| Crystal | Symmetry | System | Theory | Result |
|---|---|---|---|---|
| InGeO3 | P-31m, trigonal | - | r2SCAN | orientationally averaged electronic relative permittivity ε_r,∞ 3.837; directionally averaged long-wavelength refractive index 1.959 |
| ordered Cs1.5Rb0.5PdTe2 | C2, monoclinic | - | optB88-vdW | computed energy band gap 0.76 eV |
| cubic tetranickel nitride | - | -1.6% (001) biaxial strain | OFR2 | density of states N(E) averaged over approximately E_F ± 0.2 eV 1.532 states/eV per atom; spin polarization P close to the Fermi level -40.97 %; maximum spin magnetic moment on a single atom 0.658 μ_B; E_strained − E_unstrained 7.392 meV per atom; half-trace of the in-plane stress tensor (compression negative) -7.934 GPa |
| LiTlS | P4/nmm, tetragonal | - | LDA | E_form -0.84 eV/atom |